* ZrO2 in P42/nmc, (100) surface, 5.4 Å film: GGA-PBEsol E$_{vac}$ − E$_{VBM}$ 5.0 eV
* Al$_2$SeS in Pmn2$_1$, orthorhombic, (1 0 0) surface, 7.5 Å film: HSE06@PBE E$_{vac}$ − E$_{VBM}$ 5.7 eV
* YSc$_2$InN$_4$ in I4/mmm, tetragonal, (1 0 0) surface, 11.6 Å film: HSE06 hybrid DFT E$_{vac}$ − E$_{VBM}$ 4.3 eV
* ZnSnO$_3$ in C2/m, monoclinic, (1 0 0) surface, 19.0 Å film: GGA-PBE E$_{vac}$ − E$_{VBM}$ 6.1 eV
* GaAlPSb in P3m1, trigonal, (11$\bar{2}$0) surface, 6.1 Å film: GGA-PBEsol E$_{vac}$ − E$_{VBM}$ 5.1 eV
* Zr$_2$N$_2$O, thin film exposing the (001) face, about 8 Å thick (on the ordered crystal's own axes): GGA-PBEsol E$_{vac}$ − E$_{VBM}$ 5.4 eV
* InI in Cmcm, orthorhombic, (0 0 1) surface, 11.7 Å film: DFT-LDA E$_{vac}$ − E$_{VBM}$ 5.6 eV
* TiO$_2$ in Pnma, orthorhombic, (0 1 0) surface, 5.7 Å film: HSE03 E$_{vac}$ − E$_{VBM}$ 8.7 eV [lab value: TiO2 (anatase, I41/amd): ionisation energy = 7.3 eV (valence band maximum relative to vacuum)]
* Ga$_4$Se$_3$S, two-dimensional structure: GGA-PBEsol (remark: doubtful) E$_{vac}$ − E$_{VBM}$ 6.0 eV
* scheelite ZrGeO$_4$, (0 0 1) surface, 5.3 Å film: HSE06@PBE E$_{vac}$ − E$_{VBM}$ 8.7 eV
* Hg$_2$Zn$_3$S$_4$Se in Imm2, orthorhombic, (0 1 0) surface, 5.9 Å film: GGA-PBEsol E$_{vac}$ − E$_{VBM}$ 5.3 eV
* HfSn$_2$S$_4$Se$_2$ in Cm, monoclinic, two-dimensional structure, 2 layers: DFT-LDA (remark: doubtful) E$_{vac}$ − E$_{VBM}$ 6.5 eV
* Si$_2$N$_2$O in Cmc2$_1$, orthorhombic, (1 1 0) surface, 14.2 Å film: PBE+D2 E$_{vac}$ − E$_{VBM}$ 6.7 eV
* ZrSeTe in R3m, rhombohedral, two-dimensional structure, 1 layer: GGA-PBE (remark: doubtful) E$_{vac}$ − E$_{VBM}$ 5.5 eV
* Pb$_3$SnI$_8$, two-dimensional structure: GGA-PBEsol E$_{vac}$ − E$_{VBM}$ 6.0 eV
* Sb2Te3 in Pnma, sheet, 1 layer: HSE06@PBE E$_{vac}$ − E$_{VBM}$ 5.0 eV
* Pb5S4Se in C2/m, (010) surface, 4.3 Å film: rSCAN E$_{vac}$ − E$_{VBM}$ 5.1 eV
* ZnTe in P6$_3$mc, hexagonal, (10$\bar{1}$0) surface, 3.7 Å film: HSE06@PBE E$_{vac}$ − E$_{VBM}$ 5.9 eV [lab value: ZnTe (phase not stated): ionisation energy = 5.76 eV (photothreshold)]
* In$_2$AsSb in P3m1, trigonal, (11$\bar{2}$0) surface, 4.5 Å film: revPBE+D3(BJ) E$_{vac}$ − E$_{VBM}$ 5.1 eV
* Ta$_2$O$_5$ in Pmmn, orthorhombic, (0 1 0) surface, 19.5 Å film: DFT-LDA E$_{vac}$ − E$_{VBM}$ 5.8 eV
* Si$_3$AsP$_2$, two-dimensional structure: GGA-PBEsol E$_{vac}$ − E$_{VBM}$ 5.6 eV
* SnGeSSe in R3m, rhombohedral, (11$\bar{2}$0) surface, 8.0 Å film: DFT-LDA E$_{vac}$ − E$_{VBM}$ 4.9 eV
* LaSO in Cmce, (110) surface, 13.4 Å film: rSCAN E$_{vac}$ − E$_{VBM}$ 3.8 eV
* HfSiC$_2$ in R3m, rhombohedral, (11$\bar{2}$0) surface, 9.9 Å film: GGA-PBEsol E$_{vac}$ − E$_{VBM}$ 3.8 eV